Simulation summary

Within r2SCAN meta-GGA, a (112)-oriented surface of (SF6)(F2) (space group C2/c) is found to have a surface energy of 0.02 J/m2.
Within r2SCAN+rVV10, a B2S3(0001) slab (space group P-6c2) is found to have a surface energy of 0.13 J/m2.
Within r2SCAN meta-GGA, the (101) surface of TiFe2Ni8Ga4Ge (space group P4/mmm) is found to have a surface energy of 1.59 J/m2.
The (12-32) surface of GdSi62P (space group R3m) was studied in r2SCAN meta-GGA (remark: perhaps lowered by a distortion), where its surface energy equals 1.35 J/m2.
a CuPd(HCO3)(NO3)3(10-1) slab (space group P2_1) was studied in r2SCAN+U+rVV10 (remark: perhaps lowered by a distortion), where its surface energy equals 0.34 J/m2.
Within r2SCAN meta-GGA, a Nb10ZnAl4(100) slab (space group P2/m) is found to have a surface energy of 2.38 J/m2.
Within r2SCAN meta-GGA, a KMgBi(101) slab (space group Pnma) is found to have a surface energy of 0.30 J/m2.
Within r2SCAN+rVV10, a (010)-oriented surface of orpiment (As2S3) is found to have a surface energy of 0.17 J/m2.
a Hf5C4N(105) slab (space group Immm) was studied in r2SCAN meta-GGA, where its surface energy equals 1.81 J/m2.
a Li3Zn2Be2Al3S10(112) slab (space group I-42d) was studied in r2SCAN meta-GGA, where its surface energy equals 0.75 J/m2.
Within r2SCAN+rVV10, a Cs3Ba5Pt4Zn3C12P(0001) slab (space group P3m1) is found to have a surface energy of 0.11 J/m2.
Within r2SCAN meta-GGA, the (010) surface of La2Pt (space group Pnma) is found to have a surface energy of 0.75 J/m2.
a ZrAsP(102) slab (space group Pnma) was studied in r2SCAN meta-GGA, where its surface energy equals 1.23 J/m2.
Within r2SCAN+rVV10, an Ac3IrC4(001) slab (space group C2/m) is found to have a surface energy of 1.05 J/m2.
The (101) surface of K2AlH5 (space group P4/mmm) was studied in r2SCAN meta-GGA, where its surface energy equals 0.29 J/m2.
Within r2SCAN meta-GGA, a Ga2SiSe(100) slab (space group I-42d) is found to have a surface energy of 0.78 J/m2.